compound	system	theory	remark	result
TiI4 adsorbed on Si/Ti-terminated C54-TiSi2(131) (axes a < b < c)	-	optB88-vdW//rev-vdW-DF2	the same calculation in rev-vdW-DF2 missed its lab check on binding energies; some starts fell apart, so it may be short-lived	harmonic free energy of adsorption at 10 Pa (200 °C) -2.52 eV; harmonic free energy of adsorption at 10 Pa (300 °C) -2.24 eV; harmonic free energy of adsorption at 10 Pa (400 °C) -1.96 eV
amorphous SiO2 with 4.1×10¹⁴ OH/cm²	reaction [C4H10O2Si]H* + HfCp(NMe2)3 → [C4H10O2Si]Hf(C5H5)(NMe2)2* + HNMe2 (HfCp(NMe2)3 = (cyclopentadienyl)tris(dimethylamido)hafnium) at a full inhibitor layer of butyltrihydroxysilane (bound by Si(nBu)(OH)3 + H* → SiC4H11O2* + H2O; 2.8 per nm²), less one molecule per cell,, in-plane cell area 1.45 nm²	r²SCAN+rVV10	one patch of a glass that a learned potential made; the slab has a lower form	reacting H-N distance at the transition state 1.36 Å; reacting Hf-O distance at the transition state 3.72 Å; reacting O-H distance at the transition state 1.14 Å; reacting Hf-N distance at the transition state 2.18 Å
amorphous InGaZnO4 with 6.9 OH per nm²	reaction O-H* + AlMe2(OiPr) → O-AlMe(OiPr)* + CH4 (first ligand exchange), 1.16 nm² cell	r²SCAN+rVV10	one patch of a glass that a learned potential made	zero-point correction to the reaction energy (from the separated reactants to the separated products) 0.01 eV
pre-abstraction complex for RhCl(CO)2 + H → Rh(CO)2 + HCl (gas phase)	S = 1/2	PBE0-D3(BJ)//ωB97X-D3(BJ)	not checked against measurements	enthalpy at 298 K relative to the separated reactants -158.1 kJ/mol
bare tungsten(110)	Si2Cl6 adsorbed on a full inhibitor layer of aniline (bound by aniline → C6H6N* + ½ H2; 2.0 per nm²), less one molecule per cell,, in-plane cell area 1.48 nm²	rev-vdW-DF2//r²SCAN+rVV10	not checked against measurements; a better pose may have been missed	molecular adsorption energy (negative if bound) -0.67 eV
amorphous In-Ga-Zn-O (In:Ga:Zn = 1:1:2)	O atom (neighbours Zn at 1.83 Å (which has 4 O), Zn at 1.91 Å (4 O), Zn at 1.92 Å (4 O)), defect-free, melt-quenched sample 1	LAK ΔSCF on r²SCAN geometries	not checked against measurements; a learned potential made the glass	core-level O 1s binding-energy shift (relative to its element's mean in the defect-free film) -0.73 eV
hydroxylated (001) face of monoclinic-phase HfO2 bearing 7.6 bridging OH groups per square nanometer	surface O atom (bonded to 2 Hf, and to Sn of the adsorbate; 0.6 Å below the adsorbate-free surface's top heavy atom; one of 2 alike) beside the adsorbed product of the step O-H* + Sn(NMe2)4 → O-Sn(NMe2)3* + HNMe2, at a coverage of 0.95/nm²	HSE06 ΔSCF on r²SCAN+rVV10 geometries	its lab check passed, but had no case like this; the product may have lower forms	core-level O 1s binding energy (from the vacuum level of the adsorbate-free surface, calibrated to one measured line) 534.91 eV; core-level O 1s binding-energy shift (relative to the substrate's own line) -0.41 eV
the reaction Ru(dmbd)(CO)3(g) + 3 O2(g) → Ru(s) + 9 CO(g) + 5 H2(g)	dmbd: 2,3-dimethylbutadiene	RPBE//rev-vdW-DF2	this method missed its lab check, putting depositions too far uphill	electronic reaction energy -1.89 eV; reaction free energy with each gas at 1 bar (200 °C) -10.00 eV; reaction free energy with each gas at 1 bar (300 °C) -11.40 eV; reaction free energy with each gas at 1 bar (400 °C) -12.81 eV
Ir(111)-(2×2) with 0.25 ML of O in fcc sites	surface Ir atom (bonded to 9 Ir, and to C of the adsorbate; 1.1 Å below the adsorbate-free surface's top heavy atom; one of 2 alike) beside reacted W(CO)6 (split into C4O4W (on Ir and O) and 2 × CO (on Ir)), at a coverage of 0.98/nm²	PBEsol ΔSCF on r²SCAN+rVV10 geometries	its lab check passed, but had no case like this; other products may be lower	core-level Ir 4f7/2 binding energy (from the Fermi level, calibrated to one measured line) 60.96 eV; core-level Ir 4f7/2 binding-energy shift (relative to the substrate's own line) 0.15 eV
N at a subsurface interstitial site of Mo(110)	N areal density 1.8 nm⁻², energetically preferred site between 2.15 and 4.3 Å deep	BEEF-vdW on rescaled rev-vdW-DF2 geometries	the same calculation in rev-vdW-DF2 missed its lab check on pure metals	absorption energy (N taken from gaseous NH3 minus 3/2 H2, negative if exothermic) 1.39 eV; energy relative to N on the surface 2.24 eV
initially bare bixbyite In2O3(111), after adsorbing 13.5 H per nm²	reaction H(g) → H(surface), 1.78 nm² cell	RPBE//r²SCAN+rVV10	not checked against measurements; a rebuilt layer, which a real surface needn't reach; electrons probably enter the slab's conduction band, so it's sensitive to the cell and method	mean reaction energy (from zero up to this coverage) -2.36 eV
amorphous In-Ga-Zn-O (In:Ga:Zn = 4:2:3)	O atom (bonded to 3 In and 1 Ga at 1.95 to 2.21 Å), defect-free, melt-quenched sample 5	LAK on r²SCAN geometries	such values missed their lab check; a learned potential made the glass	quadrupole coupling C_Q of ¹⁷O -2.31 MHz
the gas-phase insertion BCl3 + SiCl2 → BCl2SiCl3	-	ωB97M-V//ωB97X-D3(BJ)	this method missed its lab check on activation energies	activation enthalpy at 298 K (from separated reactants, singlet path) 5.3 kJ/mol
gas-phase dissociative electron attachment e⁻ + TiMeF3 → TiF3 + CH3⁻	-	PBE0-D3(BJ)//ωB97X-D3(BJ)	not checked against measurements	thermochemical threshold energy at 0 K 2.48 eV
F at the coincidence interface of Rh(111) with Ti(0001)	most stable site, one solute atom per 1.00 nm², matched at 16:13 surface cells, rotated by 13.9°, Ti strained by 1.6% and 1.6%	r2SCAN	an idealized interface, with no sites tried inside the Ti; a lower structure may exist	shortest F-Ti distance from the solute 2.00 Å; Hirshfeld magnetic moment of the F solute 0.00 μB; Voronoi volume of the F solute 11.8 Å³
clean strained Si(001)-(2×1), ε∥ = −1.5%	reaction SiH4(g) → SiH3* + H* (dissociative adsorption) at the two atoms of one dimer (bare Si and bare Si), in-plane supercell area 2.29 nm²	r²SCAN+rVV10	this method missed its lab check on barriers	activation barrier (from the adsorbed state) 0.26 eV; transition-state energy (relative to the separated reactants) -0.15 eV; reverse barrier 2.09 eV